When Nd3MnBi5 (#193) is calculated with r2SCAN+rVV10, the heat of formation is -0.7 eV/atom. We ran HSE on La2SbS5 (#55) and found that its heat of formation is -1.6 eV/atom. When Ba3GeO5 (#140) is calculated with r2SCAN0, the heat of formation is -2.8 eV/atom. When Zn3SeS2 (Fdd2) is calculated with r2SCAN+rVV10, the heat of formation is -0.9 eV/atom. When DyRu2B (#62) is calculated with r²SCAN, the heat of formation is -0.5 eV/atom. When columbite-type CdV2O6 is calculated with r²SCAN, the heat of formation is -2.3 eV/atom. When Ti2Cr3Si (P63/mmc) is calculated with r²SCAN, the heat of formation is -0.2 eV/atom. When Sr2CaMoO6 (#87) is calculated with r2SCAN+rVV10, the heat of formation is -3.0 eV/atom. When AlOF (#62) is calculated with r2SCAN+rVV10, the heat of formation is -3.6 eV/atom. We ran HSE on 2H-CuAlO2 (#194) and found that its heat of formation is -2.2 eV/atom. We ran r²SCAN on Ca2AlF7 (#62) and found that its heat of formation is -4.1 eV/atom. We ran r²SCAN on KLi4Pb8 (#139) and found that its heat of formation is -0.2 eV/atom. When Ca4RhAu (#15) is calculated with r²SCAN, the heat of formation is -0.5 eV/atom. When Fe7Al3 (#12) is calculated with r²SCAN, the heat of formation is -0.2 eV/atom. We ran r2SCAN+rVV10 on Cs2SiS3 (#12) and found that its heat of formation is -1.4 eV/atom. We ran r2SCAN+rVV10 on γ-BaAlF5 and found that its heat of formation is -4.1 eV/atom.